First-principles data

optB88-vdW//rev-vdW-DF2 predicts that SiCl2CH3 on Ru(0001) (remark: the same calculation in rev-vdW-DF2 missed its lab check) has an E_f (vs. CH4(g), SiH4(g), HCl(g), H2(g)) of -3.50 eV.

r²SCAN+rVV10//rev-vdW-DF2 predicts that cyclo[C(CH3)(SiH)CHCHCHCH] adsorbed on Sc/Si-terminated ScSi(010) (axes c < a < b) (remark: the same calculation in rev-vdW-DF2 missed its lab check; the program warned about an electronic state) has a formation energy referenced to gas-phase CH4, SiH4 and H2 of 5.91 eV.